With rev-vdW-DF2, we obtain for HfZrS2Te2 (Pm, #6) an electronic DOS in a window of about ±0.2 eV centered on the Fermi energy of 0.215 states/eV per atom.
With PBEsol+D3(BJ), we obtain for the (010) surface plane of ordered In0.75Ga0.25N (Cm, #8) (6.9 Å thick) an electron affinity (EA) of 4.59 eV.
With AM05, we obtain for CsRbKScH6 (F-43m, #216) (remark: doubtful: it includes the strain energy of another functional's geometry) an E_f of -0.24 eV per atom.
Calculations on the (100) surface plane of NaInSeTe (C2/m, #12) (12.0 Å thick) with DFT-PBEsol yield a surface energy of 0.17 J m-2.
Calculations on PtSeTe (P3m1, #156) with DFT-PBEsol yield a unit-cell parameter a of 3.914 Å and a c-axis lattice parameter of 4.933 Å.
Calculations on the (0001) surface plane of lutetium oxide fluoride (LuOF) (R-3m, #166) (12.4 Å thick) with PBEsol+D3(BJ) yield an ionisation energy of 6.49 eV.
With DFT-PBE, we obtain for a neutral arsenic monovacancy (V_As) in KMgAs (P4/nmm, #129) (24-atom supercell) an average displacement of first-nearest-neighbor atoms away from the defect site of -0.024 Å and a largest displacement of a host atom of 0.074 Å.
With MEAM (force field), we obtain for a neutral Co interstitial in Co (Fm-3m) (27-atom cell, from the pure elements) a ΔEf of 4.28 eV.
With DFT-PBE, we obtain for a freestanding sheet of HfSn2SSe5 (remark: doubtful) an electron affinity (EA) of 5.42 eV.
With PET-OMat-S+D3(BJ) (machine-learned potential), we obtain for In3GaSe3S (Cm) (remark: without LO-TO splitting) a highest optical phonon frequency at Γ of 277 cm-1.
Calculations on a neutral silicon monovacancy (V_Si) (10-fold site) in TiNbSi4 (F222, #22) (36-atom supercell) with DFT-PBEsol yield an average displacement of first-nearest-neighbor atoms away from the defect site of -0.030 Å and a largest displacement of a host atom of 0.120 Å.
With SCAN, we obtain for a freestanding sheet of GeBi2Te4 (R-3m, #166) (thickness of 2 layers) an ionisation energy of 4.91 eV.